First-principles data

DFT-r2SCAN gives MgHf2Pt3 [Imma] a mean Mg Bader volume of 6.0 Å3, a mean Hf Bader volume of 12.4 Å3 and a mean Pt Bader volume of 25.6 Å3.

r2SCAN+rVV10 gives Sr$_6$IrAu [C2/m, #12] a mean Sr Bader volume of 36.9 Å3, a mean Ir Bader volume of 63.5 Å3 and a mean Au Bader volume of 58.8 Å3.

DFT-r2SCAN gives CrFeAl [I4mm, #107] a mean Cr Bader volume of 12.9 Å3, a mean Fe Bader volume of 15.8 Å3 and a mean Al Bader volume of 9.2 Å3.

DFT-r2SCAN gives Ca$_5$Pt$_2$Ag$_2$ [Cmce, #64] a mean Ca Bader volume of 15.1 Å3, a mean Pt Bader volume of 36.9 Å3 and a mean Ag Bader volume of 41.8 Å3.

DFT-r2SCAN gives ScRu$_2$In [Fm$\bar{3}$m, #225] a mean Sc Bader volume of 9.8 Å3, a mean Ru Bader volume of 19.9 Å3 and a mean In Bader volume of 15.9 Å3.

r2SCAN+rVV10 gives In2GaF5 [C2/c] a mean In Bader volume of 29.2 Å3, a mean Ga Bader volume of 6.5 Å3 and a mean F Bader volume of 13.6 Å3.

DFT-r2SCAN predicts that NaLiY$_2$F$_8$ [Cmcm, #63] has a mean Na Bader volume of 8.3 Å3, a mean Li Bader volume of 3.2 Å3, a mean Y Bader volume of 11.6 Å3 and a mean F Bader volume of 14.6 Å3.

DFT-r2SCAN gives SrMg$_4$Cu$_2$ [P4$_2$/mnm, #136] a mean Sr Bader volume of 21.2 Å3, a mean Mg Bader volume of 11.1 Å3 and a mean Cu Bader volume of 44.2 Å3.

DFT-r2SCAN gives ScCrMn [Amm2, #38] a mean Sc Bader volume of 12.6 Å3, a mean Cr Bader volume of 19.9 Å3 and a mean Mn Bader volume of 20.2 Å3.

DFT-r2SCAN gives Zr2Ni2In [P4/mbm] a mean Zr Bader volume of 14.3 Å3, a mean Ni Bader volume of 17.3 Å3 and a mean In Bader volume of 22.3 Å3.

DFT-r2SCAN predicts that Fr$_3$ZnF$_6$ [Fm$\bar{3}$m, #225] has a mean Fr Bader volume of 38.0 Å3, a mean Zn Bader volume of 7.5 Å3 and a mean F Bader volume of 15.8 Å3.

DFT-r2SCAN gives La$_2$Rh$_5$Zn$_{12}$ [R$\bar{3}$m, #166] a mean La Bader volume of 22.0 Å3, a mean Rh Bader volume of 17.3 Å3 and a mean Zn Bader volume of 14.9 Å3.